At the r2SCAN+rVV10 level, a substrate-free ZrO2 film 3 cation layers thick, cut parallel to the (-111) plane of the monoclinic P21/c crystal (with 4 × (O replaced by 2 F) on each face per 44 Å² cell) (remark: not checked against measurements) shows an interlayer relaxation between cation layers 1 and 2 relative to the bulk (numbered from the surface, averaged over both faces) of 5.3 %.

At the r2SCAN+rVV10 level, a slab model of the orthorhombic Pca21 HfO2 (101) surface (free-standing, 8 cation layers) (polar axis c, with 1 H2O taken up on each face and 1 × (H⁺ taken off on the positive face and H⁺ added on the negative face) per 36 Å² cell) (remark: not checked against measurements) shows a deviation of the cation interplanar spacing d_1,2 from its bulk value (planes indexed from the surface with positive polarization charge) of -9.6 %, a deviation of the cation interplanar spacing d_2,3 from its bulk value (planes indexed from the surface with positive polarization charge) of 1.3 %, a deviation of the cation interplanar spacing d_3,4 from its bulk value (planes indexed from the surface with positive polarization charge) of 0.5 %, a deviation of the cation interplanar spacing d_4,5 from its bulk value (planes indexed from the surface with positive polarization charge) of -0.2 %, a deviation of the cation interplanar spacing d_5,6 from its bulk value (planes indexed from the surface with positive polarization charge) of -1.0 % and a deviation of the cation interplanar spacing d_6,7 from its bulk value (planes indexed from the surface with positive polarization charge) of 2.2 %.

At the r2SCAN+rVV10 level, a free-standing (111) film of 5 cation layers cut from non-polar orthorhombic (Pbcn) Hf0.5Zr0.5O2 (indexed on a 4.9 × 5.7 × 5.2 Å cell, Hf and Zr in alternate planes, at +3% biaxial strain, bare) (remark: this method missed its lab check; it may have no barrier to the lower form; only metastable) shows a deviation of the cation interplanar spacing d_1,2 from its bulk value (planes indexed from the surface with positive polarization charge) of 0.7 %, a deviation of the cation interplanar spacing d_2,3 from its bulk value (planes indexed from the surface with positive polarization charge) of 0.6 %, a deviation of the cation interplanar spacing d_3,4 from its bulk value (planes indexed from the surface with positive polarization charge) of 0.7 % and a deviation of the cation interplanar spacing d_4,5 from its bulk value (planes indexed from the surface with positive polarization charge) of 0.6 %.